With r²SCAN+rVV10, we obtain for Fr2Pd3NpS6 in Fmmm a sizes of spin moments (with spin-orbit coupling, Np) of 2.68 μB.

Calculations on Cs2Pd4U6S17 in P4/mnc with r2SCAN yield a sizes of spin moments (with spin-orbit coupling, U) of 1.74 μB and a net spin moment (with spin-orbit coupling) of 11.32 μB per formula unit.

Calculations on Th2PuP3 in Immm with r2SCAN yield a sizes of spin moments (with spin-orbit coupling, Pu) of 4.62 μB.

With r2SCAN, we obtain for Ra2CaAmO6 in P21/c a sizes of spin moments (with spin-orbit coupling, Am) of 2.92 μB.

With r²SCAN+U+rVV10, we obtain for Tl2CuCoO4 in Fddd a sizes of spin moments (with spin-orbit coupling, Co) of 1.70 μB.

With r2SCAN, we obtain for TlCeMnS3 in Pnma a sizes of spin moments (with spin-orbit coupling, Ce) of 0.99 μB and a sizes of spin moments (with spin-orbit coupling, Mn) of 4.01 μB.

With r2SCAN, we obtain for TlMnScS3 in Cmcm a sizes of spin moments (with spin-orbit coupling, Mn) of 3.90 μB.

With r²SCAN+U+rVV10, we obtain for CrIrI6 in C2 a sizes of spin moments (with spin-orbit coupling, Cr) of 3.18 μB and a net spin moment (with spin-orbit coupling) of 3.02 μB per formula unit.